Computed values

According to DFT (PBEsol), Sr2YInAg2Se6 in Cm has a mean bond length between the In site and its 6 nearest neighbours of 2.777 Å.